DFT results

Mo2 Nb1 Si6 (space group No. 21), +2% equibiaxial strain in (001), other strain components zero by DFT (PBEsol) → density of electronic states g(E) within roughly 0.2 eV on either side of the Fermi level 0.288 states/eV per atom, strain-induced change in total energy 15.70 meV per atom, mean in-plane normal stress in the tension-positive convention 8.733 GPa
Co1 Ir1 Sb2 Te2 (space group No. 4) by SCAN (remark: doubtful: it includes the strain energy of another functional's geometry) → ΔEf -0.34 eV/atom
GeF4 (space group I-43m), at 6 GPa by HSE06+D3 → computed band gap Eg 7.69 eV
B2 Co1 Ni1 (space group No. 38), under 4 GPa pressure by DFT (PBEsol) → intrinsic resistivity at 300 K 14.7 μΩ-cm
Hg3 Mg1 Te4 (space group No. 115) by PET-MAD-S 1.6 (machine-learned potential) → lowest optical phonon frequency at Γ (imaginary shown as negative) 16.12 1/cm
B1 F4 In1 (space group No. 121) by PET-MAD-S 1.6 (machine-learned potential) → lowest optical phonon frequency at Γ (imaginary shown as negative) -36.33 1/cm
In1 La1 S2 (space group No. 166) by DFT-LDA → computed band gap Eg 1.09 eV
La4Ti3O12 (space group R-3), +2.25% biaxial strain in the (0001) plane, other dimensions held by r2SCAN meta-GGA → average distance from each atom to its closest neighbor 2.040 angstrom, shortest La nearest-neighbour distance 2.446 angstrom, longest La–neighbour distance in the first coordination sphere 2.842 angstrom